| compound | symmetry | system | functional | remark | result | measured |
|---|---|---|---|---|---|---|
| SnSi7C8 | Cm | N substituting for C (site 3 of 8), 1 in 16 | rSCAN | - | calculated max. energy gap near EF 1.266 eV; calculated HOMO-LUMO gap 0.000 eV | - |
| orthorhombic GaAlAs₂ | Pmn2₁ | - | PBEsol | - | unit-cell edge length a 4.013 angstrom; b-axis lattice constant 8.030 angstrom; c-axis lattice parameter 5.663 angstrom; calculated density 4.487 g/cm³; mean nearest-neighbor separation 2.453 angstrom; mean interatomic distance between arsenic and its 4 nearest neighbouring atoms 2.456 angstrom | - |
| hexagonal NbMoCN | P6₃mc | (112̄0) slab, 4.4 Å film | PBE | - | density of states within about 0.2 eV of the Fermi energy 0.744 states/eV per atom | - |
| Li2PbMgP2O8 | P-3 | N substituting for O (2-fold site), 12.5% N | PBE | - | calculated max. energy gap near EF 2.857 eV; calculated HOMO-LUMO gap 0.518 eV | - |
| orthorhombic PdNiGeSi | Pmc2₁ | - | PBE | doubtful: it includes the strain energy of another functional's geometry | enthalpy of formation -0.35 eV per atom | - |
| monoclinic TiSnSe₂Te₂ | Pm | - | rev-vdW-DF2 | - | atomic volume 27.1 Å3/atom | - |
| gallium antimonide (GaSb) | - | (110) slab, 8.8 Å film | PBE | - | E_vac − E_VBM 4.56 eV | ionisation energy 4.79 eV (single crystal, (110) face, 1x1 surface) |
| trigonal Sn₂S₃Se | P3m1 | gallium at the tin position (Ga_Sn) (next to 6 S), under +1% of biaxial strain in the (0001) plane, 1 in 8 | PBE+D3(BJ) | - | substitution energy E_sub 0.75 eV | - |
| trigonal NbWSe₃Te | P3m1 | antimony at the selenium position (Sb_Se) (site 2 of 3), 1 in 12 | LDA | doubtful: the average over energy may be far from the value at the Fermi level itself, and can even change the other way | density of states within about 0.4 eV of the Fermi energy 0.468 states/eV per atom | - |
| antifluorite potassium sulfide | - | (111) slab, 8.5 Å film | PBEsol | - | E_vac − E_VBM 3.26 eV | - |
| TaW2Si6 | Fmmm | (001) surface, 13.8 Å film | LDA | doubtful: it includes the strain energy of another functional's geometry | surface energy per unit area 2.68 J m⁻² | - |
| monoclinic Sn₄SSe₇ | Pm | sheet, 1 layer | PET-OMAD-S+D3(BJ) (machine-learned potential) | - | enthalpy of formation -0.25 eV per atom | - |
| rhombohedral BiSbTe₃ | R3m | sheet, 1 layer | PBE+D3(BJ) | - | calculated Eg 0.82 eV | - |
| orthorhombic aluminum niobate (AlNbO₄) | Cmmm | - | PBE | - | atomic volume 10.6 Å3/atom | - |
| fluorite-type PtSn2 | Fm-3m | neutral Pt vacancy, 24-atom cell | r2SCAN | doubtful | density of states within about 0.4 eV of the Fermi energy 0.313 states/eV per atom | - |
| tetragonal CoAl₃ | P4/mmm | neutral aluminum vacancy defect (Vac_Al) (13-fold site), 32-atom cell, Co-rich | SCAN | doubtful: it includes the strain energy of another functional's geometry | E_form 2.01 eV | - |
| hexagonal bismuth tellurochloride (BiTeCl) | P6₃mc | sheet, 3 layers | PBE+D3(BJ) | - | cleaving energy 0.39 J m⁻² | - |
| ThCr2Si2-type YIr₂Si₂ | - | (100) slab, 12.0 Å film | LDA | - | workfunction 4.61 eV | - |
| γ′-trinickel aluminide | Pm3̄m | (111) slab, 4.1 Å film | PBEsol | - | surface energy per unit area 2.22 J m⁻² | - |
| monoclinic WMoSe₄ | C2/m | neutral selenium self-interstitial (Seᵢ), 24-atom cell, from the pure elements | revTPSS | doubtful: it includes the strain energy of another functional's geometry | E_form 3.11 eV | - |
| VNbS4 | Cmmm | - | PBEsol | - | density of states within about 0.2 eV of the Fermi energy 0.650 states/eV per atom | - |
| monoclinic AlInGa₄P₄As₂ | Cm | silicon at the phosphorus position (Si_P) (next to 1 Al and 3 Ga), 1 in 12 | PBE | - | calculated max. energy gap near EF 1.201 eV; calculated HOMO-LUMO gap 0.000 eV | - |
| monoclinic Ta₂WMoP₄ | Cm | neutral phosphorus vacancy defect (Vac_P) (next to 1 Mo, 2 Ta and 3 W), 24-atom cell | r2SCAN | - | average nearest-neighbor outward relaxation at the defect site 0.016 angstrom; maximum host-atom displacement 0.093 angstrom | - |
| monoclinic Mg₅S₃Se₂ | Cm | (010) slab, 4.1 Å film | HSE06 | - | electron affinity χ 2.93 eV | - |